* Y4Sb3Te (Pmmm): DFT-r2SCAN superconducting transition temperature for μ* = 0.10 0.00 K, superconducting transition temperature for μ* = 0.16 0.00 K
* ordered Ta0.8Nb0.2 (I4/m): PBEsol + spin-orbit coupling superconducting transition temperature for μ* = 0.10 11 K, superconducting transition temperature for μ* = 0.16 7.2 K
* vasilite (Pd16S7): DFT-r2SCAN superconducting transition temperature for μ* = 0.10 2.6 K, superconducting transition temperature for μ* = 0.16 1.1 K
* BaSrPd2In4 (Amm2): DFT-r2SCAN superconducting transition temperature for μ* = 0.10 0.14 K, superconducting transition temperature for μ* = 0.16 0.00 K
* Pt2SnSi2 (P63/mmc): PBEsol + spin-orbit coupling superconducting transition temperature for μ* = 0.10 0.28 K, superconducting transition temperature for μ* = 0.16 0.00 K
* ZrTaN (P4/nmm): PBEsol + spin-orbit coupling superconducting transition temperature for μ* = 0.10 2.1 K, superconducting transition temperature for μ* = 0.16 0.54 K
* Ca4PtGa3 (Pmm2): PBEsol + spin-orbit coupling superconducting transition temperature for μ* = 0.10 0.44 K, superconducting transition temperature for μ* = 0.16 0.00 K
* CaNiIn4 (Cmcm): DFT-r2SCAN superconducting transition temperature for μ* = 0.10 0.00 K, superconducting transition temperature for μ* = 0.16 0.00 K